At the DFT-PBEsol level, a (100)-oriented FeSb₂O₆ surface (P4₂/mnm) (slab thickness = 9.4 Å) (remark: doubtful: the result may have an error that comes from the set-up or the analysis) shows a maximum spin magnetic moment on a single atom of 3.531 μ_B.